Simulation summary

| Compound | Space group | Case | Theory | Magnetic moment [μB per atom] |
|---|---|---|---|---|
| tetragonal Fe1 Ni6 Pt1 | P4/mmm, tetragonal | sheared by +2.25% between the [100] and [001] axes | DFT (LDA) | 0.82 |